Computed values

| crystal | space group | system | theory | remark | result |
|---|---|---|---|---|---|
| gallium(III) antimonide | - | Al(i) | r²SCAN+rVV10 with HSE06 band edges | a lower state may be missing | highest stable charge q 1 e; lowest stable net charge 0.00 e |
| aluminium nitride | - | As(Al) | HSE06 hybrid DFT | a further charge may be stable | highest stable charge q 2 e |
| B-Ta2O5 | C2/c | vanadium (V, which isn't a vacancy) on Ta's site | r²SCAN with HSE06 band edges | a further charge may be stable; this method missed its lab check | highest stable charge q 0.00 e; lowest stable net charge -3 e |
| zinc-blende BP | #216 | Cu dopant on a B site | r²SCAN with HSE06 band edges | this method missed its lab check | highest stable charge q 1 e; lowest stable net charge -2 e |